formula & system & method & remark & result \\
\hline
Ti-for-Al substitution at the CSL interface of RuAl(110) and WC-type TaN(0001) (Ta-terminated) & one solute atom per 1.51 nm², matched at 6:10 surface cells, rotated by 24.7°, TaN strained by 1.6% and -0.5% & DFT (PBEsol) & not checked against measurements; an idealized interface, with no sites tried inside the TaN & energy of the solute at its most stable segregation site minus that on a substitutional site in bulk RuAl 0.01 eV \\
RuAl (CsCl prototype), Σ5 (210)[001] symmetric tilt GB, W on Ru site & substituting on the most open Ru site, one solute atom per 1.19 nm² & r2SCAN meta-GGA & not checked against measurements & segregation energy relative to a substitutional site in bulk RuAl (negative = favorable segregation) -1.84 eV \\